rev-vdW-DF2//r²SCAN+rVV10 run on AlMe2Cl adsorbed on Si0.5Ge0.5(100)-(2×1), with one H on each dimer atom, intact molecule, surface coverage 0.82 nm^-2 (remark: not checked against measurements; one random arrangement of the alloy; counts from the monomer, though the vapour can be largely dimers) finished: adsorption energy, negative when adsorption is favourable = -0.60 eV
r²SCAN+rVV10 run on a bilayer of WSSe (S-W-Se from the bottom) on WSe2 with its upper layer shifted 1/6 of the cell's long diagonal from AbA AbA stacking, sites lettered from the bottom, anions in capitals, strained to a common lattice, AbA BcB is at 1/3 (remark: not checked against measurements) finished: stacking energy relative to AbA BcB = 46.81 meV per unit cell, interlayer separation measured between the facing planes of atoms = 3.530 Å, electrostatic potential difference (vacuum above minus vacuum below) = 648.0 mV
r²SCAN+rVV10//rev-vdW-DF2 run on dissociation of adsorbed RuCl3 into RuCl2* and Cl* on Al-terminated RuAl(100) (remark: this method puts whole depositions too far uphill; a bond is so stretched that an adsorbate may be little more than its pieces) finished: ΔE of reaction with adsorbates at infinite separation = -0.52 eV
HSE06 run on 4H-SiC, interstitial Ti atom, 4H polytype, charge 0, spin 1, about Cs symmetry, nucleus: C with 4 Si at 1.83 to 1.98 Å and 1 Ti at 2.13 Å, 2.13 Å from the atom with the most spin (remark: the ground state is unsure) finished: ¹³C hyperfine A-tensor eigenvalue closest to zero = -0.85 MHz, ¹³C hyperfine principal value A2 (intermediate in magnitude) = -2.73 MHz, largest-magnitude principal value of the ¹³C hyperfine tensor = -7.47 MHz, core contribution to A_iso(¹³C) = -4.85 MHz
a collision-limit estimate on ωB97M(2)//PBE0-D3(BJ) run on gas-phase reaction BH3(PMe3) → BH3 + PMe3 (remark: not checked against measurements) finished: log10 of an upper bound on the high-pressure rate constant in s⁻¹ at 200 °C = -0.3, log10 of an upper bound on the high-pressure rate constant in s⁻¹ at 300 °C = 2.7, log10 of an upper bound on the high-pressure rate constant in s⁻¹ at 400 °C = 4.9
B3LYP-D4/C-PCM run on first transition state in the aqueous cleavage of the Si-O bond of SiF3-OPO(OH)2 (a cluster model of phosphosilicate glass) by water, 3 further explicit waters, in pure water, associative path; at this point: Si-O forms finished: Si–O(leaving group) distance = 1.607 Å, imaginary frequency (absolute value) = 86 cm^-1, interatomic distance r(Si-O) for the developing bond = 2.371 Å, angle between the incoming and leaving groups at the reaction center = 80 °
HSE06 run on cubic GaAs, vacant As site, charge 0, spin 1/2, about Cs symmetry, nucleus: As with 4 Ga at 2.44 to 2.51 Å, 5.99 Å from the atom with the most spin, mean of 2 alike (remark: this charge is never the stable one) finished: arsenic-75 quadrupolar coupling constant CQ = -22.9 MHz, EFG asymmetry parameter η = 0.87, atomic spin population (Voronoi partitioning) = 0.025 electrons, s-orbital spin population in the atom's PAW sphere = 0.005 electrons, local p-channel spin population (PAW-sphere projection) = 0.010 electrons
rev-vdW-DF2 with HSE06 band edges run on Cu2O in #224, Ti substitutional on Cu, each chemical potential set to the energy per atom of the pure element (remark: not checked against measurements) finished: defect formation energy at mid-gap = -1.31 eV, q minimizing the formation energy E_f(q) at EF = Eg/2 above the VBM = 1 e
r²SCAN run on interstitial H in amorphous In-Ga oxide (In:Ga = 1:1), 180-atom sample no. 4 (remark: a learned potential made the glass; the activation energy is too high, to judge by measurements) finished: migration energy for long-range transport measured from the global-minimum site, charge state +1 = 1.43 eV
binary-encounter-Bethe (BEB) theory on Hartree-Fock orbitals with an ωB97M-V threshold run on gaseous As(SiH3)3, name: tris(silyl)arsine (remark: not checked against measurements) finished: σ_ion (total, electron impact, 10 eV) = 0.180 Å², σ_ion (total, electron impact, 12 eV) = 1.08 Å², σ_ion (total, electron impact, 15 eV) = 3.44 Å², σ_ion (total, electron impact, 20 eV) = 7.84 Å², σ_ion (total, electron impact, 30 eV) = 13.6 Å², σ_ion (total, electron impact, 50 eV) = 16.9 Å²
r²SCAN run on V_O defect in the interface region of a-HfO2 on a-InGaZnO4, z = 1.8 Å into a-HfO2 (z = 0 at interface 2), bonding neighbors: 3 Hf, EF = 0 at the a-InGaZnO4 VBM, O2 molecules as chemical potential reference (remark: one site in one model; the defect moves or rebonds away from this site; not converged with the cell's size; a lower structure may be missing; not checked against measurements) finished: formation energy of the defect with charge q = +2 = -1.47 eV
r²SCAN run on aluminum- and gadolinium-doped Pca2_1 HfO2 with the two dopants on 3.12% and 3.12% of the cation sites respectively and 1.56% of the O sites vacant for charge compensation, fully relaxed, one Hf30AlGdO63 SQS, uniform shift-across (SA) switching path through Pbcm, O passing through the cation planes (remark: not checked against measurements) finished: polarization switching barrier = 159.3 meV per formula unit, relative energy of the reversed state (initial state = 0, dopants not redistributed) = -1.2 meV per formula unit, half the switched polarization along c = 71.8 μC cm⁻²
r²SCAN on r²SCAN+rVV10 geometries run on (101) face of alpha-cristobalite SiO2 carrying 4.9 hydroxyls per square nanometre as single silanols, surface O atom (bonded to H and Si, and to Hf of the adsorbate; 0.2 Å above the adsorbate-free surface's top heavy atom) beside intact adsorbed HfCl4, coverage = 0.61/nm2 finished: initial-state Bader charge of O (no core hole) = -1.46 e, atoms-in-molecules (AIM) charge on O with the core vacancy present and its charge counted = -1.00 e
r²SCAN run on Σ11 (332)[1-10] symmetric tilt grain boundary in diamond-cubic C (remark: not checked against measurements) finished: specific grain boundary energy = 2.370 J/m2, BFV (boundary free volume per unit area) = 0.15 Å
RPBE//rev-vdW-DF2 run on reaction CoCl* → Co* + Cl* on Si-terminated CoSi2(111) precovered with 16.1 Si per nm², A = 1.12 nm² (remark: this method puts whole depositions too far uphill) finished: ΔE of reaction with adsorbates at infinite separation = 0.04 eV
B2GP-PLYP-D3(BJ)//ωB97X-D3(BJ) run on gas-phase dissociative electron attachment e⁻ + SnCp(OH) → Sn(OH)⁻ + Cp (remark: not checked against measurements) finished: Eth (thermochemical, 0 K) = 2.03 eV